DFT results

Compound  Case  Theory  Remark  Result
amorphous InGaZnO$_4$ with a low mass density of 5.53 g cm⁻³  Ga atom (neighbours O at 1.86, 1.87, 1.90, 1.95 and 2.17 Å; nearest metal In at 3.04 Å; 2.59 Å from the defect) at interstitial H (charge +1; as a hydroxyl; nearest metals Ga at 2.4 Å, Ga at 2.6 Å, Zn at 2.6 Å, Zn at 2.9 Å and Ga at 3.0 Å)  r²SCAN ΔSCF  not checked against measurements; a learned potential made the glass; without the cell's charged background, about 0.2 eV higher per unit of positive charge  Ga 2p core-level shift (CLS) from the mean Ga binding energy in the pristine film 0.22 eV
Si$_3$N$_4$/GaN structure with polar interfaces  Ga atom (bonded to 3 N at 1.94 to 2.09 Å and 1 Ga at 2.67 Å; 1.8 Å from the defect's centre; 0.7 Å into the GaN from the interface at the Ga face (0001) of GaN) at an N vacancy (charge -1; 1.4 Å into the GaN from the interface at the Ga face (0001) of GaN) in a stack  r²SCAN ΔSCF on HSE06 geometries  atoms' shifts narrowly missed their lab check; one small model of the interface  Ga 2p core-level shift (CLS) referenced to the same atom in the defect-free cell -0.75 eV
Al2O3 on Al0.25Ga0.75N(0001)  Ga atom (bonded to 2 N at 2.00 to 2.01 Å and 1 Al at 2.77 Å; 2.3 Å from the defect's centre; 0.5 Å into the Al0.25Ga0.75N from the interface at the Ga face (0001) of Al0.25Ga0.75N) at an N vacancy (charge +1; 1.5 Å into the Al0.25Ga0.75N from the interface at the Ga face (0001) of Al0.25Ga0.75N) in a stack  HSE06 ΔSCF  atoms' shifts narrowly missed their lab check; one small model of the interface; the glass has partly ordered; includes a wider rearrangement of the stack; atoms move off their sites  Ga 2p core-level shift (CLS) from the mean binding energy inside the Al$_{0.25}$Ga$_{0.75}$N in the absence of the defect 0.18 eV
Ga$_2$O$_3$ (amorphous)  Ga atom (with a share of the trapped electrons; neighbours O at 1.87, 1.87 and 1.88 Å; nearest metal Ga at 2.38 Å; 4.71 Å from the defect) at interstitial H (charge -1; as a hydroxyl; nearest metals Ga at 2.4 Å, Ga at 2.4 Å, Ga at 2.8 Å, Ga at 3.0 Å and Ga at 3.3 Å)  r²SCAN ΔSCF  not checked against measurements; a learned potential made the glass; metals trap two of the electrons, and in HSE06 such forms are almost never as stable as charge +1; includes a lasting rearrangement of the glass; without the cell's charged background, about 0.2 eV higher per unit of positive charge  Ga 2p core-level shift (CLS) from the mean Ga binding energy in the pristine film -0.64 eV
amorphous In-Ga-Zn oxide (In:Ga:Zn = 1:3:6)  Ga atom (with a share of the trapped electrons; neighbours O at 1.86, 1.89 and 1.97 Å; nearest metal Ga at 2.58 Å; 1.31 Å from the defect) at an O vacancy (charge 0; the missing O was bonded to 2 Ga and 1 Zn; nearest metals Ga at 1.3 Å, Ga at 1.3 Å, Zn at 3.0 Å, Zn at 3.0 Å and Zn at 3.5 Å)  HSE06 ΔSCF on r²SCAN geometries  not checked against measurements; a learned potential made the glass; includes a lasting rearrangement of the glass  Ga 2p core-level shift (CLS) from the mean Ga binding energy in the pristine film -0.54 eV
amorphous In-Ga-Zn oxide (In:Ga:Zn = 1:2:1)  Ga atom (with a share of the trapped electrons; neighbours O at 1.83, 1.86 and 1.89 Å; nearest metal In at 2.70 Å; 4.4 Å from the defect) at interstitial H (charge -1; as a hydroxyl; nearest metals In at 2.6 Å, Ga at 2.6 Å, In at 2.6 Å, Ga at 2.9 Å and Ga at 3.3 Å)  r²SCAN ΔSCF  not checked against measurements; a learned potential made the glass; metals trap two of the electrons, and in HSE06 such forms are almost never as stable as charge +1; includes a lasting rearrangement of the glass; without the cell's charged background, about 0.2 eV higher per unit of positive charge  Ga 2p core-level shift (CLS) from the mean Ga binding energy in the pristine film -0.10 eV
non-crystalline In–Ga–Zn oxide with [In]:[Ga]:[Zn] = 1:3:2  Ga atom (with a share of the trapped electrons; neighbours O at 1.89, 1.92 and 1.94 Å; nearest metal Zn at 2.38 Å; 3.25 Å from the defect) at interstitial H (charge -1; as a hydroxyl; nearest metals Zn at 2.4 Å, Zn at 2.5 Å, Ga at 2.5 Å, Zn at 2.8 Å and In at 3.1 Å)  r²SCAN ΔSCF  not checked against measurements; a learned potential made the glass; metals trap two of the electrons, and in HSE06 such forms are almost never as stable as charge +1; includes a lasting rearrangement of the glass; without the cell's charged background, about 0.2 eV higher per unit of positive charge  Ga 2p core-level shift (CLS) from the mean Ga binding energy in the pristine film -0.83 eV